First-principles data

orthorhombic PdGe, Ga in dilute solid solution by r²SCAN → Ga solution enthalpy -0.65 eV, heat of solution of gallium at its solubility limit -0.07 eV, change in crystal volume on incorporating a single gallium impurity -1.4 Å³
TiTa2C3 (Immm), dilute Ga solute by r²SCAN → Ga solution enthalpy 2.59 eV, heat of solution of gallium at its solubility limit 2.59 eV, change in crystal volume on incorporating a single gallium impurity 0.8 Å³
Mn₃Ge₅ (P4̄n2), Ga in dilute solid solution by r²SCAN → Ga solution enthalpy -0.13 eV, heat of solution of gallium at its solubility limit 0.03 eV, change in crystal volume on incorporating a single gallium impurity 3.1 Å³, heat of solution at saturation minus that from the element 0.16 eV
ScZr₆N₈ (Fm3̄m), Ga in dilute solid solution by r²SCAN → Ga solution enthalpy 0.64 eV, heat of solution of gallium at its solubility limit 0.98 eV, change in crystal volume on incorporating a single gallium impurity -2.5 Å³
MoRu₃ (P6̄m2), Ga in dilute solid solution by r²SCAN → Ga solution enthalpy -0.69 eV, heat of solution of gallium at its solubility limit 0.15 eV, change in crystal volume on incorporating a single gallium impurity -1.3 Å³
Ti₃AlC₂ MAX phase, Ga in dilute solid solution by r²SCAN → Ga solution enthalpy -0.99 eV, heat of solution of gallium at its solubility limit 0.05 eV, change in crystal volume on incorporating a single gallium impurity -0.4 Å³
AlB2-type NbB₂ (P6/mmm), Ga in dilute solid solution by r²SCAN → Ga solution enthalpy 3.03 eV, heat of solution of gallium at its solubility limit 3.03 eV, change in crystal volume on incorporating a single gallium impurity 0.1 Å³
MgZr5N6 (C2/m), dilute Ga solute by r²SCAN → Ga solution enthalpy 1.57 eV, heat of solution of gallium at its solubility limit 1.85 eV, change in crystal volume on incorporating a single gallium impurity -3.5 Å³
Ti₉C₂N₄ (P3̄c1), Ga in dilute solid solution by r²SCAN → Ga solution enthalpy 1.69 eV, heat of solution of gallium at its solubility limit 2.82 eV, change in crystal volume on incorporating a single gallium impurity 14.2 Å³
Zr4N (Cmce), dilute Ga solute by r²SCAN → Ga solution enthalpy 0.42 eV, heat of solution of gallium at its solubility limit 2.21 eV, change in crystal volume on incorporating a single gallium impurity -6.5 Å³
CaNi2Ge3 (I4/mmm), dilute Ga solute by r²SCAN → Ga solution enthalpy -0.17 eV, heat of solution of gallium at its solubility limit 0.19 eV, change in crystal volume on incorporating a single gallium impurity 6.5 Å³, heat of solution at saturation minus that from the element 0.36 eV
Ti₄N (Cmmm), Ga in dilute solid solution by r²SCAN → Ga solution enthalpy 0.09 eV, heat of solution of gallium at its solubility limit 1.60 eV, change in crystal volume on incorporating a single gallium impurity -2.4 Å³